crystal  symmetry  system  theory  result
(20-1)-oriented NiRh2Se4 surface  C2/m  Se termination above Rh, Se and Ni  DFT-r2SCAN  displacement of surface selenium atoms away from the middle of the slab -0.07 Å
(110)-oriented Ag3VSe2S2 surface  Cmm2  half a plane of Ag termination above Se, from the bulk band edges  r2SCAN+rVV10  ionization potential 4.34 eV
(0001)-oriented Y2NiAs2 surface  P63/mmc  NiAs termination above Y and, on the other side, Y termination above As  DFT-r2SCAN  averaged surface energy E_surf 1.97 J m⁻²; mean tensile surface stress τ (in-plane average) 2.0 N/m
wurtzite GaN  P63mc  arsenic–nitrogen defect pair (As(N)–N(i))  DFT-HSE06  complex binding energy (energy cost of separating the pair) for EF at midgap -0.33 eV; complex binding energy (energy cost of separating the pair) for neutral defects -0.26 eV